Computed values

1. InAl3As3Sb (space group Cm), (010) surface, 8.3 Å film: HISS E_vac − E_VBM 5.86 eV
2. monoclinic Au3CoNi2Sn6(100) surface (space group C2/m), 12.7 Å thick film: r²SCAN surface energy γ 1.16 J m-2
3. YbAl2 (space group Fd-3m), Si substituting for Al, 1 in 16: HSE (remark: doubtful) electronic density of states near the Fermi level (within about 0.4 eV) 0.424 states/eV per atom
4. monoclinic Cd2P4Sr3(010) surface (space group C2/m), 6.4 Å thick film: GGA-PBEsol (remark: doubtful: the cells may differ in a second way, such as a distortion that only some of them made, so their differences needn't come from the stated change) surface energy γ 0.87 J m-2
5. monoclinic ordered Ag4Al0.5Ga2.5 (space group Pm): r²SCAN electronic density of states near the Fermi level (within about 0.4 eV) 0.278 states/eV per atom, enthalpy of mixing ΔH_mix from the R3m end members Ag4Al3 and Ag4Ga3 1.398 meV atom⁻¹
6. C54 TiSi2 (space group Fddd), Cd substituting for Ti, 1 in 12: r²SCAN+SOC ΔE_sub 4.34 eV
7. orthorhombic KSe3Tl(110) surface (space group Cmc21), 6.0 Å thick film: HSE E_vac − E_VBM 4.77 eV
8. trigonal CV2 (space group P-3m1), vanadium-site indium (In_V), substitution level 1/18: HSE electronic density of states near the Fermi level (within about 0.4 eV) 0.347 states/eV per atom